When aqueous Si-N bond scission in Si(NH2)3-NHSi(NH2)3 (a cluster representing silicon nitride) by HF in the presence of H3O⁺ (associative mechanism, 3 additional explicit waters, preformed etchant complex at 1 mol/L) is calculated with r2SCAN-D4/SMD//B3LYP-D4 (remark: this method missed its lab check), the free energy of adduct intermediate IM3 with respect to the isolated reactants at 25 °C is -104.9 kJ mol⁻¹, the Gibbs free energy of the fourth transition state (H transfer) relative to the separated reactants at 25 °C is -106.6 kJ mol⁻¹, the ΔG for forming the fourth intermediate, an adduct, from the isolated reactants at 25 °C is -129.8 kJ mol⁻¹, the ΔG (separated reactants → TS5, H transfer, T = 25 °C) is -131.9 kJ mol⁻¹, the relative Gibbs energy of intermediate 5 (adduct, 25 °C, separated reactants = 0) is -167.7 kJ mol⁻¹ and the INT6 adduct free energy at 25 °C referenced to infinitely separated reactants is -136.6 kJ mol⁻¹.

We ran DLPNO-CCSD(T)/CBS//B3LYP-D4 plus ωB97M-V/SMD solvation on Si(OH)F2-OSiH3 + NH2OH(aq) (Si–O cleavage, attack via the etchant's O, SiO2 cluster model) (associative pathway, 3 additional explicit waters, etchant concentration 1 mol/L) (remark: this method missed its lab check) and found that its free energy of adduct intermediate IM3 with respect to the isolated reactants at 25 °C is 60.1 kJ mol⁻¹, its fourth transition-state free energy with respect to infinitely separated reactants (silicon–oxygen bond cleavage, 25 °C) is 58.6 kJ mol⁻¹ and its Gibbs energy ΔG of the post-reactive complex relative to the reactants at infinite separation (25 °C) is 15.0 kJ mol⁻¹.

When the aqueous cleavage of the Si-N bond of Si(OH)3-NH2 (a cluster model of silicon nitride) by F⁻ (4 further explicit waters, etchant at 1 mol/L, associative path) is calculated with r2SCAN-D4/SMD//B3LYP-D4 (remark: this method missed its lab check), the free energy of adduct intermediate IM3 with respect to the isolated reactants at 25 °C is -4.4 kJ mol⁻¹, the fourth transition-state free energy with respect to infinitely separated reactants (silicon–nitrogen bond cleavage, 25 °C) is 4.2 kJ mol⁻¹ and the Gibbs energy ΔG of the post-reactive complex relative to the reactants at infinite separation (25 °C) is -41.5 kJ mol⁻¹.

We ran ωB97M-V/SMD//B3LYP-D4 on attack by HF2⁻(aq) on the SiON model cluster Si(NH2)2(OH)-OSiH3 with rupture of the Si–O bond (associative pathway, 3 additional explicit waters, etchant concentration 1 mol/L) (remark: this method missed its lab check) and found that its free energy of adduct intermediate IM3 with respect to the isolated reactants at 25 °C is -40.3 kJ mol⁻¹, its fourth transition-state free energy with respect to infinitely separated reactants (silicon–oxygen bond cleavage, 25 °C) is 31.9 kJ mol⁻¹ and its Gibbs energy ΔG of the post-reactive complex relative to the reactants at infinite separation (25 °C) is -24.5 kJ mol⁻¹.

When the aqueous cleavage of the Si-N bond of SiH2(NH2)-NHSiH3 (a cluster model of hydrogen-rich nitride or polysilazane) by F⁻ (associative pathway, 3 additional explicit waters, etchant concentration 1 mol/L) is calculated with LC-ωPBE-D3(BJ)/SMD//B3LYP-D4 (remark: this method missed its lab check), the free energy of adduct intermediate IM3 with respect to the isolated reactants at 25 °C is 35.2 kJ mol⁻¹, the Gibbs free energy of the fourth transition state (H transfer) relative to the separated reactants at 25 °C is 51.6 kJ mol⁻¹, the ΔG for forming the fourth intermediate, an adduct, from the isolated reactants at 25 °C is 45.7 kJ mol⁻¹, the relative Gibbs energy of transition state 5 (Si–N scission, 25 °C, separated reactants = 0) is 49.5 kJ mol⁻¹ and the Gibbs energy ΔG of the post-reactive complex relative to the reactants at infinite separation (25 °C) is 3.4 kJ mol⁻¹.

We ran ωB97M-V/C-PCM//B3LYP-D4 on the aqueous-phase oxidation of Ge(OH)3-SiH3 (a cluster representing SiGe) at the Ge-Si bond by the HO2⁻ ion (multistep oxidation in 1 M etchant with 3 extra explicit solvent waters) (remark: this method missed its lab check) and found that its Gibbs energy of the third intermediate relative to the separated reactants (with the bond broken and nothing in its place, 25 °C) is -61.1 kJ/mol, its Gibbs free energy of TS4 (Si–O cleavage and H transfer) relative to the separated reactants at 25 °C is -51.7 kJ mol⁻¹, its Gibbs energy of the fourth intermediate relative to the separated reactants (with the bond broken and nothing in its place, 25 °C) is -94.2 kJ/mol, its Gibbs energy of the fifth transition state relative to the separated reactants (Ge-O forms, O-O breaks and 2 H transfers, 25 °C) is -9.3 kJ/mol and its Gibbs energy ΔG of the post-reactive complex relative to the reactants at infinite separation (25 °C) is -460.7 kJ mol⁻¹.

We ran LC-ωPBE-D3(BJ)/SMD//B3LYP-D4 on the aqueous cleavage of the Si-N bond of Si(NHSiH3)F2-NHSiH3 (a cluster model of silicon nitride) by water (helped by H3PO4) (3 further explicit waters, etchant at 1 mol/L, associative path) (remark: this method missed its lab check) and found that its free energy of adduct intermediate IM3 with respect to the isolated reactants at 25 °C is 5.2 kJ mol⁻¹, its Gibbs energy change from the isolated reactants to the fourth transition state (silicon–oxygen bond formation) at 25 °C is 26.9 kJ mol⁻¹, its ΔG for forming the fourth intermediate, an adduct, from the isolated reactants at 25 °C is -29.2 kJ mol⁻¹, its relative Gibbs energy of intermediate 5 (adduct, 25 °C, separated reactants = 0) is -40.3 kJ mol⁻¹, its Gibbs energy of the sixth transition state relative to the separated reactants (Si-O breaks and 3 H transfers, 25 °C) is 29.4 kJ/mol and its INT6 adduct free energy at 25 °C referenced to infinitely separated reactants is 4.8 kJ mol⁻¹.

We ran ωB97M-V/SMD//B3LYP-D4 on the breaking of the Si–O bond by aqueous HF in a Si(NH2)3-OSiH3 cluster representing silicon oxynitride (associative pathway, 3 additional explicit waters, etchant concentration 1 mol/L) (remark: this method missed its lab check) and found that its free energy of adduct intermediate IM3 with respect to the isolated reactants at 25 °C is -64.3 kJ mol⁻¹, its fourth transition-state free energy with respect to infinitely separated reactants (silicon–oxygen bond cleavage, 25 °C) is 2.8 kJ mol⁻¹ and its Gibbs energy ΔG of the post-reactive complex relative to the reactants at infinite separation (25 °C) is -66.0 kJ mol⁻¹.

We ran ωB97M-V/SMD//B3LYP-D4 on the aqueous cleavage of the Si-N bond of Si(SiH3)(NH2)2-NHSiH3 (a cluster model of silicon-rich nitride) by HF2⁻ (associative pathway, 3 additional explicit waters, etchant concentration 1 mol/L) (remark: this method missed its lab check) and found that its free energy of adduct intermediate IM3 with respect to the isolated reactants at 25 °C is 23.2 kJ mol⁻¹, its Gibbs free energy of the fourth transition state (H transfer) relative to the separated reactants at 25 °C is 32.0 kJ mol⁻¹, its ΔG for forming the fourth intermediate, an adduct, from the isolated reactants at 25 °C is 29.6 kJ mol⁻¹, its relative Gibbs energy of transition state 5 (Si–N scission, 25 °C, separated reactants = 0) is 33.8 kJ mol⁻¹ and its Gibbs energy ΔG of the post-reactive complex relative to the reactants at infinite separation (25 °C) is -42.3 kJ mol⁻¹.

When H3O⁺-assisted hydrolysis of Si(NH2)3–NHBH2 (a cluster mimicking SiBN) at the Si–N bond in water (associative pathway, 3 additional explicit waters, etchant concentration 1 mol/L) is calculated with PBE0-D3(BJ)/SMD//B3LYP-D4 (remark: this method missed its lab check), the free energy of adduct intermediate IM3 with respect to the isolated reactants at 25 °C is -102.5 kJ mol⁻¹, the Gibbs energy of the fourth transition state relative to the separated reactants (Si-N breaks and 3 H transfers, 25 °C) is 11.3 kJ/mol and the Gibbs energy ΔG of the post-reactive complex relative to the reactants at infinite separation (25 °C) is -122.8 kJ mol⁻¹.

We ran r2SCAN-D4/SMD//B3LYP-D4 on the attack of H3PO4(aq) that breaks the Si–N bond of Si(NH2)2F-NHSiH3 (a cluster representing silicon nitride) (1 further explicit water, etchant at 1 mol/L, associative path) (remark: this method missed its lab check) and found that its free energy of adduct intermediate IM3 with respect to the isolated reactants at 25 °C is -71.6 kJ mol⁻¹, its ΔG for forming the fourth intermediate, an adduct, from the isolated reactants at 25 °C is -85.4 kJ mol⁻¹, its relative Gibbs energy of intermediate 5 (adduct, 25 °C, separated reactants = 0) is -101.3 kJ mol⁻¹, its Gibbs free energy of TS6 (Si-N bond cleavage) relative to the separated reactants at 25 °C is -78.0 kJ mol⁻¹ and its Gibbs energy ΔG of the post-reactive complex relative to the reactants at infinite separation (25 °C) is -107.3 kJ mol⁻¹.

We ran ωB97M-V/C-PCM//B3LYP-D4 on the Ti(OH)3-NH2 + H2O2 reaction (aq, Ti–N cleavage, O–O retained, cluster model of oxidized Ti nitride surface) (extra explicit waters: 3, etchant: 1 M, path: new group binds to the metal first) (remark: this method missed its lab check; includes the metal's uptake of water; the metal may hold too few waters) and found that its third-intermediate free energy relative to infinitely separated reactants (non-water ligand added to the metal, bond still intact, T = 25 °C) is -61.8 kJ mol⁻¹, its fourth transition-state free energy with respect to infinitely separated reactants (titanium–nitrogen bond cleavage, 25 °C) is -10.5 kJ mol⁻¹ and its Gibbs energy ΔG of the post-reactive complex relative to the reactants at infinite separation (25 °C) is -56.2 kJ mol⁻¹.

We ran ωB97M-V/SMD//B3LYP-D4 on the aqueous cleavage of the Si-N bond of SiF3-NHSiH3 (a cluster model of silicon nitride) by H2PO4⁻ (3 further explicit waters, etchant at 1 mol/L, associative path) (remark: this method missed its lab check) and found that its free energy of adduct intermediate IM3 with respect to the isolated reactants at 25 °C is -48.8 kJ mol⁻¹, its fourth transition-state free energy with respect to infinitely separated reactants (silicon–nitrogen bond cleavage, 25 °C) is -14.0 kJ mol⁻¹ and its Gibbs energy ΔG of the post-reactive complex relative to the reactants at infinite separation (25 °C) is -51.4 kJ mol⁻¹.

When Si-O acid hydrolysis of Si(NH2)3-OSiH3 (SiON cluster model) by H3O⁺(aq) (associative pathway, 3 additional explicit waters, etchant concentration 1 mol/L) is calculated with PBE0-D3(BJ)/SMD//B3LYP-D4 (remark: this method missed its lab check), the free energy of adduct intermediate IM3 with respect to the isolated reactants at 25 °C is -108.4 kJ mol⁻¹, the Gibbs free energy of the fourth transition state (2 H transfers) relative to the separated reactants at 25 °C is -15.2 kJ mol⁻¹, the ΔG for forming the fourth intermediate, an adduct, from the isolated reactants at 25 °C is -10.7 kJ mol⁻¹, the relative Gibbs energy of transition state 5 (Si–O scission, 25 °C, separated reactants = 0) is -6.1 kJ mol⁻¹ and the Gibbs energy ΔG of the post-reactive complex relative to the reactants at infinite separation (25 °C) is -74.4 kJ mol⁻¹.

We ran r2SCAN-D4/SMD//B3LYP-D4 on the aqueous cleavage of the Hf-N bond of Hf(NH2)3-NHHf(NH2)3 (a cluster model of a nitrogen-rich nitride of Hf) by H3PO4 (extra explicit waters: 3, etchant: 1 M, path: new group binds to the metal first) (remark: this method missed its lab check; includes the metal's uptake of water; the metal may hold too few waters; forms with a further bridge, which can be much lower, were left out) and found that its third-intermediate free energy relative to infinitely separated reactants (non-water ligand added to the metal, bond still intact, T = 25 °C) is -602.9 kJ mol⁻¹, its Gibbs free energy of the fourth transition state (H transfer) relative to the separated reactants at 25 °C is -578.3 kJ mol⁻¹, its Gibbs energy of the fourth intermediate relative to the separated reactants (with the bond whole and a new group other than water on the metal, 25 °C) is -580.9 kJ/mol, its relative Gibbs energy of transition state 5 (Hf–N scission, 25 °C, separated reactants = 0) is -528.1 kJ mol⁻¹ and its Gibbs energy ΔG of the post-reactive complex relative to the reactants at infinite separation (25 °C) is -562.9 kJ mol⁻¹.

We ran r2SCAN-D4/SMD//B3LYP-D4 on H3PO4-assisted hydrolysis of the Si–N bond in SiH(NH2)2-NHSiH3 (a cluster model of H-rich nitride or polysilazane) in aqueous solution (associative pathway, 3 additional explicit waters, etchant concentration 1 mol/L) (remark: this method missed its lab check) and found that its free energy of adduct intermediate IM3 with respect to the isolated reactants at 25 °C is -41.4 kJ mol⁻¹, its ΔG for forming the fourth intermediate, an adduct, from the isolated reactants at 25 °C is -54.9 kJ mol⁻¹, its relative Gibbs energy of transition state 5 (Si–O scission, 25 °C, separated reactants = 0) is -34.0 kJ mol⁻¹, its relative Gibbs energy of intermediate 5 (adduct, 25 °C, separated reactants = 0) is -70.0 kJ mol⁻¹, its INT6 adduct free energy at 25 °C referenced to infinitely separated reactants is -30.5 kJ mol⁻¹ and its free energy of the seventh intermediate, an adduct, with respect to the isolated reactants at 25 °C is -51.6 kJ mol⁻¹.

When the aqueous cleavage of the Si-O bond of SiF3-OB(OH)3⁻ (a cluster model of borosilicate glass) by F⁻ (associative pathway, 3 additional explicit waters, etchant concentration 1 mol/L) is calculated with LC-ωPBE-D3(BJ)/SMD//B3LYP-D4 (remark: this method missed its lab check; continuum solvation is poor at so high a charge), the free energy of adduct intermediate IM3 with respect to the isolated reactants at 25 °C is 4.8 kJ mol⁻¹, the fourth transition-state free energy with respect to infinitely separated reactants (silicon–oxygen bond cleavage, 25 °C) is 34.1 kJ mol⁻¹ and the Gibbs energy ΔG of the post-reactive complex relative to the reactants at infinite separation (25 °C) is 5.6 kJ mol⁻¹.

We ran ωB97M-V/SMD//B3LYP-D4 on the aqueous cleavage of the Si-N bond of Si(NH2)3-NH2 (a cluster model of silicon nitride) by water (helped by H2PO4⁻) (3 further explicit waters, etchant at 1 mol/L, associative path) (remark: this method missed its lab check) and found that its free energy of adduct intermediate IM3 with respect to the isolated reactants at 25 °C is 14.0 kJ mol⁻¹, its ΔG for forming the fourth intermediate, an adduct, from the isolated reactants at 25 °C is 14.2 kJ mol⁻¹, its relative Gibbs energy of intermediate 5 (adduct, 25 °C, separated reactants = 0) is -4.2 kJ mol⁻¹, its INT6 adduct free energy at 25 °C referenced to infinitely separated reactants is -52.8 kJ mol⁻¹, its Gibbs energy of the sixth transition state relative to the separated reactants (Si-O breaks and H transfer, 25 °C) is 5.2 kJ/mol and its free energy of the seventh intermediate, an adduct, with respect to the isolated reactants at 25 °C is -51.0 kJ mol⁻¹.

When HF attack on a SiF3-OGe(OH)3 cluster representing oxidized SiGe with Si–O bond rupture in aqueous medium (associative pathway, 3 additional explicit waters, etchant concentration 1 mol/L) is calculated with PBE0-D3(BJ)/SMD//B3LYP-D4 (remark: this method missed its lab check), the free energy of adduct intermediate IM3 with respect to the isolated reactants at 25 °C is 8.5 kJ mol⁻¹, the ΔG for forming the fourth intermediate, an adduct, from the isolated reactants at 25 °C is 22.4 kJ mol⁻¹, the relative Gibbs energy of transition state 5 (Si–O scission, 25 °C, separated reactants = 0) is 26.0 kJ mol⁻¹ and the Gibbs energy ΔG of the post-reactive complex relative to the reactants at infinite separation (25 °C) is 1.5 kJ mol⁻¹.

When Si nitride Si-N bond cleavage by F⁻ (Si(NH2)2F-NHSiH3 cluster, water as solvent) (associative pathway, 3 additional explicit waters, etchant concentration 1 mol/L) is calculated with ωB97M-V/SMD//B3LYP-D4 (remark: this method missed its lab check), the free energy of adduct intermediate IM3 with respect to the isolated reactants at 25 °C is 30.5 kJ mol⁻¹, the Gibbs free energy of the fourth transition state (H transfer) relative to the separated reactants at 25 °C is 50.5 kJ mol⁻¹, the ΔG for forming the fourth intermediate, an adduct, from the isolated reactants at 25 °C is 49.6 kJ mol⁻¹, the relative Gibbs energy of transition state 5 (Si–N scission, 25 °C, separated reactants = 0) is 60.4 kJ mol⁻¹ and the Gibbs energy ΔG of the post-reactive complex relative to the reactants at infinite separation (25 °C) is -11.6 kJ mol⁻¹.

When the aqueous cleavage of the Si-O bond of SiF3-OH by OH⁻ (associative pathway, 3 additional explicit waters, etchant concentration 1 mol/L) is calculated with r2SCAN-D4/SMD//B3LYP-D4 (remark: this method missed its lab check), the free energy of adduct intermediate IM3 with respect to the isolated reactants at 25 °C is -37.5 kJ mol⁻¹, the fourth transition-state free energy with respect to infinitely separated reactants (silicon–oxygen bond cleavage, 25 °C) is -35.3 kJ mol⁻¹ and the Gibbs energy ΔG of the post-reactive complex relative to the reactants at infinite separation (25 °C) is -72.0 kJ mol⁻¹.

We ran LC-ωPBE-D3(BJ)/SMD//B3LYP-D4 on the rupture of the Si–N bond of Si(NH2)2F-NHSiH3 (a model cluster for silicon nitride) by a water molecule with the aid of the F⁻ anion in aqueous solution (associative pathway, 3 additional explicit waters, etchant concentration 1 mol/L) (remark: this method missed its lab check) and found that its free energy of adduct intermediate IM3 with respect to the isolated reactants at 25 °C is 37.2 kJ mol⁻¹, its fourth transition-state free energy with respect to infinitely separated reactants (silicon–nitrogen bond cleavage, 25 °C) is 44.9 kJ mol⁻¹ and its Gibbs energy ΔG of the post-reactive complex relative to the reactants at infinite separation (25 °C) is -37.5 kJ mol⁻¹.

When the aqueous cleavage of the Si-O bond of Si(OH)2F-OSi(OH)3 (a cluster model of SiO2) by water (helped by NH4⁺) (3 further explicit waters, etchant at 1 mol/L, associative path) is calculated with ωB97M-V/C-PCM//B3LYP-D4 (remark: this method missed its lab check), the free energy of adduct intermediate IM3 with respect to the isolated reactants at 25 °C is 57.4 kJ mol⁻¹ and the Gibbs energy ΔG of the post-reactive complex relative to the reactants at infinite separation (25 °C) is 31.4 kJ mol⁻¹.

When Si–N bond cleavage by HF at SiF2-NH in the SiF2NH(SiH2NH)2 ring (silicon nitride cluster model) in aqueous solution (associative pathway, 3 additional explicit waters, etchant concentration 1 mol/L) is calculated with r2SCAN-D4/SMD//B3LYP-D4 (remark: this method missed its lab check), the free energy of adduct intermediate IM3 with respect to the isolated reactants at 25 °C is -10.1 kJ mol⁻¹, the fourth transition-state free energy with respect to infinitely separated reactants (silicon–nitrogen bond cleavage, 25 °C) is -0.6 kJ mol⁻¹ and the Gibbs energy ΔG of the post-reactive complex relative to the reactants at infinite separation (25 °C) is -66.3 kJ mol⁻¹.

When the rupture of the Si–N linkage upon OH⁻ attack on SiF3–NHSi(OH)3 (a molecular model of silicon nitride) in aqueous media (associative pathway, 3 additional explicit waters, etchant concentration 1 mol/L) is calculated with r2SCAN-D4/SMD//B3LYP-D4 (remark: this method missed its lab check), the free energy of adduct intermediate IM3 with respect to the isolated reactants at 25 °C is -84.4 kJ mol⁻¹, the fourth transition-state free energy with respect to infinitely separated reactants (silicon–nitrogen bond cleavage, 25 °C) is -71.6 kJ mol⁻¹ and the Gibbs energy ΔG of the post-reactive complex relative to the reactants at infinite separation (25 °C) is -112.7 kJ mol⁻¹.

We ran ωB97M-V/SMD//B3LYP-D4 on the Hf(OH)3-NH2 + H2O2 reaction (aq, Hf–N cleavage, O–O retained, cluster model of oxidized Hf nitride surface) (extra explicit waters: 3, etchant: 1 M, path: new group binds to the metal first) (remark: this method missed its lab check; includes the metal's uptake of water; the metal may hold too few waters) and found that its third-intermediate free energy relative to infinitely separated reactants (non-water ligand added to the metal, bond still intact, T = 25 °C) is -140.3 kJ mol⁻¹, its fourth transition-state free energy with respect to infinitely separated reactants (hafnium–nitrogen bond cleavage, 25 °C) is -89.3 kJ mol⁻¹ and its Gibbs energy ΔG of the post-reactive complex relative to the reactants at infinite separation (25 °C) is -121.8 kJ mol⁻¹.

When the attack of HF2⁻(aq) that breaks the Ti–O bond of Ti(OH)3-OSi(OH)3 (a cluster representing titanium silicate) (extra explicit waters: 3, etchant: 1 M, path: new group binds to the metal first) is calculated with ωB97M-V/SMD//B3LYP-D4 (remark: this method missed its lab check; includes the metal's uptake of water; the metal may hold too few waters; forms with a further bridge, which can be much lower, were left out), the third-intermediate free energy relative to infinitely separated reactants (non-water ligand added to the metal, bond still intact, T = 25 °C) is -37.0 kJ mol⁻¹, the fourth transition-state free energy with respect to infinitely separated reactants (titanium–oxygen bond cleavage, 25 °C) is -28.8 kJ mol⁻¹ and the Gibbs energy ΔG of the post-reactive complex relative to the reactants at infinite separation (25 °C) is -39.1 kJ mol⁻¹.

When the SiF3-NHSiH3 + H2O reaction in aqueous solution (H2PO4⁻-assisted Si–N cleavage, silicon nitride cluster model) (associative pathway, 3 additional explicit waters, etchant concentration 1 mol/L) is calculated with ωB97M-V/SMD//B3LYP-D4 (remark: this method missed its lab check), the free energy of adduct intermediate IM3 with respect to the isolated reactants at 25 °C is -31.5 kJ mol⁻¹, the ΔG for forming the fourth intermediate, an adduct, from the isolated reactants at 25 °C is -44.2 kJ mol⁻¹, the relative Gibbs energy of transition state 5 (Si–O scission, 25 °C, separated reactants = 0) is 4.5 kJ mol⁻¹, the relative Gibbs energy of intermediate 5 (adduct, 25 °C, separated reactants = 0) is -18.3 kJ mol⁻¹, the Gibbs energy of the sixth transition state relative to the separated reactants (Si-O forms, 25 °C) is -0.6 kJ/mol and the INT6 adduct free energy at 25 °C referenced to infinitely separated reactants is -27.0 kJ mol⁻¹.

We ran ωB97M-V/C-PCM//B3LYP-D4 on the breaking of the Si–O bond by aqueous H3PO4 in a Si(OSiH3)2(NH2)-OSiH3 cluster representing silicon oxynitride (associative pathway, 3 additional explicit waters, etchant concentration 1 mol/L) (remark: this method missed its lab check) and found that its free energy of adduct intermediate IM3 with respect to the isolated reactants at 25 °C is 15.7 kJ mol⁻¹, its ΔG for forming the fourth intermediate, an adduct, from the isolated reactants at 25 °C is 17.3 kJ mol⁻¹, its fourth transition-state free energy with respect to infinitely separated reactants (silicon–oxygen bond cleavage, 25 °C) is 28.2 kJ mol⁻¹ and its Gibbs energy ΔG of the post-reactive complex relative to the reactants at infinite separation (25 °C) is -0.4 kJ mol⁻¹.

When Si–N acid hydrolysis with H3O⁺(aq) at Si(NH2)2-NH in cyclo-Si(NH2)2NH(SiH2NH)2 (Si3N4 cluster model) (associative pathway, 3 additional explicit waters, etchant concentration 1 mol/L) is calculated with LC-ωPBE-D3(BJ)/SMD//B3LYP-D4 (remark: this method missed its lab check), the free energy of adduct intermediate IM3 with respect to the isolated reactants at 25 °C is -61.4 kJ mol⁻¹, the ΔG for forming the fourth intermediate, an adduct, from the isolated reactants at 25 °C is 3.1 kJ mol⁻¹, the relative Gibbs energy of intermediate 5 (adduct, 25 °C, separated reactants = 0) is -18.8 kJ mol⁻¹, the Gibbs free energy of TS6 (Si-N bond cleavage) relative to the separated reactants at 25 °C is -8.8 kJ mol⁻¹ and the Gibbs energy ΔG of the post-reactive complex relative to the reactants at infinite separation (25 °C) is -111.1 kJ mol⁻¹.

We ran ωB97M-V/SMD//B3LYP-D4 on the cleavage of the Si–O bond by NH3 in water for the Si(OSiH3)(OH)2-OSiH3 cluster model of SiO2 (associative pathway, 3 additional explicit waters, etchant concentration 1 mol/L) (remark: this method missed its lab check) and found that its free energy of adduct intermediate IM3 with respect to the isolated reactants at 25 °C is 98.5 kJ mol⁻¹, its fourth transition-state free energy with respect to infinitely separated reactants (silicon–oxygen bond cleavage, 25 °C) is 107.2 kJ mol⁻¹ and its Gibbs energy ΔG of the post-reactive complex relative to the reactants at infinite separation (25 °C) is 56.1 kJ mol⁻¹.

When ethylenediamine-promoted aqueous Si-Si hydrolysis in Si(SiH3)(OH)2-SiH3 (Si cluster model) (associative pathway, 3 additional explicit waters, etchant concentration 1 mol/L) is calculated with r2SCAN-D4/SMD//B3LYP-D4 (remark: this method missed its lab check), the ΔG(INT3) vs. separated reactants (bond broken, new group on the center, 25 °C) is -9.4 kJ mol⁻¹, the Gibbs free energy of the fourth transition state (H transfer) relative to the separated reactants at 25 °C is -8.1 kJ mol⁻¹ and the Gibbs energy ΔG of the post-reactive complex relative to the reactants at infinite separation (25 °C) is -108.5 kJ mol⁻¹.